Simulation summary

Mg4La2AuAg (Amm2), (110) surface, 6.0 Å film
functional: PET-OMAD-S (machine-learned potential)
γ_surf: 0.95 J/m2

(100) Pb3S2Se surface (Immm, No. 71), 4.2 Å film
functional: PET-OMat-S (machine-learned potential)
γ_surf: 0.18 J/m2

(010) BiAs3Se6 surface (P21/m, No. 11), 5.7 Å film
functional: PET-OMAD-S (machine-learned potential)
γ_surf: 0.42 J/m2

(10-10) PbCdCa surface (P-62m, No. 189), 6.7 Å film
functional: DFT (r2SCAN)
γ_surf: 0.84 J/m2

(10-10) In3Cu2Y3 surface (P-62m, No. 189), 12.9 Å film
functional: DFT-LDA
remark: doubtful: it includes the strain energy of another functional's geometry
γ_surf: 1.54 J/m2

(100) Ni5Mo surface (Cmmm, No. 65), 3.6 Å film
functional: EAM (force field)
γ_surf: 1.88 J/m2

(100) Al4NiLa2Ge2 surface (I4/mmm, No. 139), 8.5 Å film
functional: DFT (r2SCAN)
γ_surf: 1.08 J/m2

(001) MoW2 surface (I4/mmm, No. 139), 9.4 Å film
functional: PET-OMAD-S (machine-learned potential)
γ_surf: 4.27 J/m2

(11-20) PdTi2N surface (P63/mmc, No. 194), 5.9 Å film
functional: hybrid DFT (HSE06)
remark: doubtful: it includes the strain energy of another functional's geometry
γ_surf: 2.17 J/m2

(010) SbGaS2Te surface (Cc, No. 9), 9.3 Å film
functional: hybrid DFT (HSE06)
remark: doubtful: it includes the strain energy of another functional's geometry
γ_surf: 0.03 J/m2

(110) In2Ag2Au3 surface (C2/m, No. 12), 7.6 Å film
functional: DFT-LDA
remark: doubtful: it includes the strain energy of another functional's geometry
γ_surf: 1.36 J/m2

PtPdCu2 (Fm-3m), (110) surface, 8.4 Å film
functional: HISS+SOC
remark: doubtful: it includes the strain energy of another functional's geometry
γ_surf: 1.55 J/m2

(101) BiPd5Mg4 surface (P4/mmm, No. 123), 9.5 Å film
functional: DFT (r2SCAN)
γ_surf: 1.31 J/m2

(010) ZrY5Sb6 surface (C2/m, No. 12), 12.8 Å film
functional: DFT (r2SCAN)
γ_surf: 1.10 J/m2

(11-20) BiNiTe surface (P3m1, No. 156), 16.0 Å film
functional: r²SCAN+rVV10
remark: doubtful: it includes the strain energy of another functional's geometry
γ_surf: 0.84 J/m2

TiNbGe (P4/nmm), (101) surface, 9.7 Å film
functional: DFT (r2SCAN)
γ_surf: 2.52 J/m2